DFT results

With GGA-PBEsol, we obtain for H_i (q = 0) in CaF2-type CoSi2 (24-atom cell, Co-rich) (remark: doubtful: it includes the strain energy of another functional's geometry) a ΔE_f of 0.63 eV.

With PET-OMat-S (machine-learned potential), we obtain for Al3Cu2Ag (space group C2) a volume per atom of 14.7 A^3/atom.